Calculated properties

Within LDA, Ta4W5 [#164] is found to have a N(E) within ~0.2 eV of EF of 0.547 states/eV per atom.
VNiGa [#107] was studied in r2SCAN+rVV10, where its N(E) within ~0.2 eV of EF equals 0.651 states/eV per atom, its average Fermi velocity equals 2.901 10⁵ m/s, its direction-averaged ωp equals 3.970 eV, its Drude plasma frequency for light polarized in the basal plane equals 3.868 eV, its c-axis Drude plasma frequency equals 4.166 eV and its orientation-averaged ρλ product equals 11.92 10⁻¹⁶ Ω m².
Ta3Si [I4/mmm] was studied in r2SCAN+rVV10, where its N(E) within ~0.2 eV of EF equals 0.876 states/eV per atom.
LiAgAsCl6 [#5] was studied in LDA (remark: doubtful: the average over energy may be far from the value at the Fermi level itself, and can even change the other way), where its N(E) within ~0.2 eV of EF equals 0.435 states/eV per atom.
TaMo2 [#227] was studied in r2SCAN, where its N(E) within ~0.2 eV of EF equals 0.932 states/eV per atom, its direction-averaged ωp equals 4.235 eV and its orientation-averaged ρλ product equals 10.09 10⁻¹⁶ Ω m².
Within LAK, Pt5Pd [#123] is found to have a N(E) within ~0.2 eV of EF of 1.860 states/eV per atom.
TiCuB [#63] ((001) plane strained biaxially by -0.75%) was studied in HSE06, where its N(E) within ~0.2 eV of EF equals 0.264 states/eV per atom, its energy relative to the unstrained structure equals 1.493 meV/atom and its mean in-plane normal stress in the tension-positive convention equals -2.926 GPa.
NbCuZn [#63] was studied in PBEsol, where its N(E) within ~0.2 eV of EF equals 0.698 states/eV per atom, its VRH shear modulus G equals 64.94 GPa, its Hill-averaged Young's modulus equals 172.7 GPa, its direction-averaged ωp equals 3.961 eV, its orientation-averaged ρλ product equals 12.03 10⁻¹⁶ Ω m² and its Voigt-Reuss-Hill Poisson ratio ν_VRH equals 0.330.
VPd2Zn [#123] was studied in LDA, where its N(E) within ~0.2 eV of EF equals 0.565 states/eV per atom and its average Fermi velocity equals 4.361 10⁵ m/s.
VCu [Cmmm] (on the lattice of VIr) was studied in LDA, where its N(E) within ~0.2 eV of EF equals 1.299 states/eV per atom and its average Fermi velocity equals 1.933 10⁵ m/s.
Within LDA, Ti2Ag [#139] (uniaxial [100] strain of -1%) is found to have a N(E) within ~0.2 eV of EF of 0.821 states/eV per atom, an average Fermi velocity of 3.154 10⁵ m/s, an energy relative to the unstrained structure of 0.731 meV/atom and a uniaxial tensile stress (negative in compression) of -1.216 GPa.
WMo2Ni [#139] was studied in LDA, where its N(E) within ~0.2 eV of EF equals 0.895 states/eV per atom and its average Fermi velocity equals 3.910 10⁵ m/s.
CaLiIn5 [P4/mmm] was studied in r2SCAN, where its N(E) within ~0.2 eV of EF equals 0.447 states/eV per atom.
Within HSE06, Cr3N [#182] ((0001) plane strained biaxially by -3%) is found to have a N(E) within ~0.2 eV of EF of 0.577 states/eV per atom, an energy relative to the unstrained structure of 30.67 meV/atom and a mean in-plane normal stress in the tension-positive convention of -17.68 GPa.
PdPtF6 [#148] (uniaxial [0001] strain of -0.5%) was studied in r2SCAN, where its N(E) within ~0.2 eV of EF equals 1.102 states/eV per atom.
Ti5Cu [#65] was studied in HSE06, where its N(E) within ~0.2 eV of EF equals 0.790 states/eV per atom, its VRH shear modulus G equals 51.32 GPa, its Hill-averaged Young's modulus equals 134.9 GPa, its Voigt-Reuss-Hill Poisson ratio ν_VRH equals 0.314, its polycrystalline longitudinal sound velocity equals 6.065 km s⁻¹ and its aggregate shear-wave velocity VS equals 3.157 km s⁻¹.
Within HSE06, VPt3Zn2 [P4/mmm] is found to have a N(E) within ~0.2 eV of EF of 0.381 states/eV per atom, a VRH shear modulus G of 89.57 GPa, a Hill-averaged Young's modulus of 235.1 GPa, a stiffness matrix element C11 of 388.8 GPa, a stiffness matrix element C12 of 103.3 GPa and a stiffness matrix element C13 of 154.3 GPa.
W4Nb3Mo [#8] ((001) plane strained biaxially by +1.5%, remaining dimensions unchanged) was studied in rev-vdW-DF2, where its N(E) within ~0.2 eV of EF equals 0.503 states/eV per atom.
Within r2SCAN, WNbGe2 [#187] is found to have a N(E) within ~0.2 eV of EF of 0.559 states/eV per atom, an average Fermi velocity of 4.228 10⁵ m/s, a direction-averaged ωp of 4.731 eV, a Drude plasma frequency for light polarized in the basal plane of 4.385 eV, a c-axis Drude plasma frequency of 5.356 eV and an orientation-averaged ρλ product of 11.59 10⁻¹⁶ Ω m².
Within HSE03+SOC, YNiAl [#189] is found to have a N(E) within ~0.2 eV of EF of 0.650 states/eV per atom.
Hf2BTe [R-3m] was studied in r2SCAN, where its N(E) within ~0.2 eV of EF equals 0.386 states/eV per atom, its average Fermi velocity equals 5.480 10⁵ m/s, its direction-averaged ωp equals 4.172 eV, its Drude plasma frequency for light polarized in the basal plane equals 4.992 eV, its c-axis Drude plasma frequency equals 1.539 eV and its orientation-averaged ρλ product equals 16.47 10⁻¹⁶ Ω m².
Rh3In [P63/mmc] was studied in PBEsol, where its N(E) within ~0.2 eV of EF equals 0.795 states/eV per atom.
HfAuCu4 [#216] ((001) plane strained biaxially by +2%, remaining dimensions unchanged) was studied in r2SCAN+SOC, where its N(E) within ~0.2 eV of EF equals 0.500 states/eV per atom, its energy relative to the unstrained structure equals 12.65 meV/atom and its mean in-plane normal stress in the tension-positive convention equals 7.058 GPa.
Within optB86b-vdW, Sr2CuO4 [#139] is found to have a N(E) within ~0.2 eV of EF of 0.654 states/eV per atom.
Within PBEsol, MgNi2Al [#123] (uniaxial [110] strain of +1.5%) is found to have a N(E) within ~0.2 eV of EF of 0.538 states/eV per atom, an average Fermi velocity of 4.944 10⁵ m/s, an energy relative to the unstrained structure of 1.109 meV/atom and a uniaxial tensile stress (negative in compression) of 2.242 GPa.
Sc2TiZn6 [#191] was studied in MS-PBEl, where its N(E) within ~0.2 eV of EF equals 0.551 states/eV per atom, its spin polarization near EF equals 2.21 % and its maximum site-projected spin moment equals 0.786 μ_B.
Within HSEsol, LiAuTe [F-43m] is found to have a N(E) within ~0.2 eV of EF of 0.008 states/eV per atom.
Sc2AuIn [#123] (at 0.5 GPa) was studied in LDA, where its N(E) within ~0.2 eV of EF equals 0.773 states/eV per atom.
Ta2ZrWC3 [#160] (at the lattice parameters of Ta2NbWC3) was studied in r2SCAN, where its N(E) within ~0.2 eV of EF equals 0.384 states/eV per atom.
MoCu [#11] (at the lattice parameters of MoAg) was studied in MS-PBEl, where its N(E) within ~0.2 eV of EF equals 0.567 states/eV per atom.
Within HISS, Ta4InGeN2 [P-6m2] (on the lattice of V4InGeN2) is found to have a N(E) within ~0.2 eV of EF of 0.297 states/eV per atom.
Within HSE06, PtNi3Al4 [#229] is found to have a N(E) within ~0.2 eV of EF of 0.273 states/eV per atom.